Q: What does r2SCAN give for a nitrogen–hydrogen defect pair (N_{O}–H_{i}) in C-type Y2O3 (charge 0, C1 symmetry, atom: the defect's H, with 1 N and 3 Y as neighbours)?
A: The H···A distance (A = nearest acceptor faced by N–H, here O) is 2.18 angstrom, the donor–acceptor distance d(N···O) for the closest acceptor faced by N–H is 3 angstrom and the N–H···O bond angle for the closest acceptor that N–H points towards is 135 °.